Computed values

PBE+D3(BJ) gives a Br atom occupying a Se lattice site (next to 3 W) in ordered W0.5Mo0.5SeTe in P3m1, #156 (1 in 8) a computed widest DOS gap near the Fermi level E_F of 0.512 eV and a computed gap between the highest occupied and lowest unoccupied levels of 0.000 eV.